Computed values

[HSE06 hybrid DFT] K2NiO2 (I4/mmm): net magnetic moment μ = 0.40 μB/atom
[DFT-LDA] GeTi3O8 (P312), -4.5% strain along [0001], no Poisson relaxation: me* = 1.69 m_0
[PET-OMAD-S (machine-learned potential)] beta-MoSi2 (P6222): GH = 133.3 GPa, modulus of elasticity (Hill average) = 327.6 GPa, C11 = 385.4 GPa, C12 = 81.39 GPa, C13 = 129.3 GPa, C33 = 364.1 GPa [experiment: MoSi2 (I4/mmm): Young's modulus = 405 GPa (ceramic, sintered, approximately 5% porosity); MoSi2 (tetragonal, I4/mmm): shear modulus = 164.8 GPa (sample density 5.991 g/cm3, about 96% dense)]
[PET-MAD-S 1.6 (machine-learned potential)] MgGeN2 (P3m1), -1% (0001) biaxial strain: ΔE vs. the undeformed cell = 2.549 meV atom⁻¹, direction-averaged in-plane stress σip (positive for tension) = -3.479 GPa